We ran harmonic transition-state theory on optB88-vdW//rev-vdW-DF2 on the dissociation of adsorbed TiH(NH$_{2}$) into adsorbed Ti(NH$_{2}$) and H on the N/Ti-terminated TiN(100) surface (remark: the same calculation in rev-vdW-DF2 missed its lab check on barriers) and found that its 200 °C forward rate constant, log10(k/s⁻¹) is -4.4, its 300 °C forward rate constant, log10(k/s⁻¹) is -1.3, its 400 °C forward rate constant, log10(k/s⁻¹) is 0.9 and its log10 of the reverse reaction rate per site in s⁻¹ at unit coverages and 300 °C is 10.2.